Calculated properties

At the r2SCAN+rVV10 level, monoclinic KC2N2I (C2/m) shows an electron mass (along [10−1]) of 0.69 m_e, an electron mass (along b) of 1.1 m_e and an electron mass (at 11° from [101]) of 1.8 m_e.

At the r2SCAN+rVV10 level, triclinic C15H10BrClO3 (P-1) shows an electron mass (at 28° from [1−10]) of 6.7 m_e, an electron mass (at 19° from [11−1]) of 9.7 m_e and an electron mass (at 22° from [111]) of 12 m_e.

According to r2SCAN+rVV10, monoclinic B2S3 (P21/c) has an electron mass (along b) of 0.54 m_e, an electron mass (at 11° from the normal to the bc plane) of 1.1 m_e and an electron mass (at 11° from c) of 2.8 m_e.

At the r2SCAN+rVV10 level, monoclinic C9H8BrIOSe (P21) shows an electron mass (at 4° from a) of 2.3 m_e, an electron mass (at 4° from the normal to the ab plane) of 5.7 m_e and an electron mass (along b) of 11 m_e.

At the r2SCAN+U+rVV10 level, trigonal CsNaMnCl6 (P312) shows an electron mass (in the ab plane) of 9.9 m_e and an electron mass (along c) of 9.1 m_e.

At the DFT-r2SCAN level, monoclinic Li2In2SiS6 (Cc) shows an electron mass (at 9° from the normal to the ab plane) of 0.39 m_e, an electron mass (at 9° from a) of 0.46 m_e and an electron mass (along b) of 0.50 m_e.

According to DFT-r2SCAN, tetragonal Sr10Mg5W3Mo2O30 (I4/m) has an electron mass (in the ab plane) of 1.1 m_e.

According to r2SCAN+U, monoclinic Fr2NaTiF6 (C2/m) has an electron mass (along b) of 36 m_e.

According to DFT-r2SCAN, Ag2VO2(AsO4) (P-1) has an electron mass (at 7° from b) of 1.2 m_e, an electron mass (at 16° from the normal to the ab plane) of 7.1 m_e and an electron mass (at 15° from a) of 19 m_e.

At the r2SCAN+U level, orthorhombic CsLuMnO3 (Cmcm) shows an electron mass (along a) of 0.50 m_e, an electron mass (along b) of 0.52 m_e and an electron mass (along c) of 0.57 m_e.

At the r2SCAN+U+rVV10 level, monoclinic CsMn2Br6 (C2/m) shows an electron mass (along b) of 1.3 m_e, an electron mass (along a) of 5.8 m_e and an electron mass (normal to the ab plane) of 21 m_e.

At the r2SCAN+rVV10 level, K4Au2SbAs (Amm2) shows an electron mass (along a) of 0.16 m_e, an electron mass (along b) of 0.67 m_e and an electron mass (along c) of 0.80 m_e.